Formula & Space group & Functional & Remark & Voigt–Reuss–Hill shear modulus [GPa] & Isotropic Young's modulus in the Voigt–Reuss–Hill (VRH) scheme [GPa] & Elastic constant C11 [GPa] & Elastic constant C12 [GPa] & Elastic constant C13 [GPa] & Elastic constant C33 [GPa] \\
\hline
Ga4PAsSb2 & P3m1 & DFT (PBEsol) & doubtful & 22.96 & 61.17 & 87.66 & 63.04 & 27.54 & 135.8 \\